Simulation summary

| Formula | Symmetry | System | Functional | Largest displacement of a host atom [Å] |
|---|---|---|---|---|
| HgIn | R-3m | neutral O interstitial, 32-atom cell | DFT (PBE) | 0.833 |
| wurtzite AlN | P63mc | neutral Li interstitial, 36-atom cell | DFT (PBEsol) | 0.129 |
| WMoS2Se2 | P-6m2, hexagonal | neutral F_i, 24-atom cell | PBE+D3(BJ) | 0.196 |
| Li5Cl4Br | Immm, orthorhombic | neutral Cl_i, 30-atom cell | DFT (PBEsol) | 1.266 |